{"compound": "amorphous HfO2 with 6.7 OH groups/nm²", "system": "C atom (bonded to H and 2 C; one of 5 alike) of intact adsorbed benzaldehyde, surface coverage 0.84 nm⁻²", "method": "PBEsol ΔSCF on r2SCAN+rVV10 geometries", "remark": "not checked against measurements; one small patch, and a learned potential made the glass; less sure, as electrons probably drifted into a level that the hole pulls down", "core-level C 1s binding-energy shift (relative to C bonded to H and 2 C in gaseous benzaldehyde, 1.38 and 1.40 Å from its heavy neighbours) [eV]": -0.74}